Computed values

AgSnO₅As (C2/c), Sr-for-Ag substitution; r2SCAN with HSE06 band edges; (1+/0) level relative to the valence band maximum: 2.25 eV; donor ionization energy (1+/0): 0.04 eV
CaMg3SiN4 (I41/a), interstitial H; r2SCAN with HSE06 band edges; (1+/1-) level relative to the valence band maximum: 2.26 eV; (1+/1-) level's depth below the conduction band minimum: 1.44 eV
HgAg₂I₄ (P-42m), I vacancy defect; r2SCAN+rVV10 with HSE06 band edges; (1+/1-) level relative to the valence band maximum: 0.96 eV; (1+/1-) level's depth below the conduction band minimum: 1.07 eV
beta-SnSe, interstitial Sn; DD-RSH-CAM (remark: further charges may be stable; By its imaginary polar vibration the perfect crystal would distort at 0 K, and these numbers are for the undistorted form); (2+/1+) level relative to the valence band maximum: 0.33 eV; (2+/1+) level's depth below the conduction band minimum: 0.00 eV; (1+/0) level relative to the valence band maximum: 0.33 eV; donor ionization energy (1+/0): 0.00 eV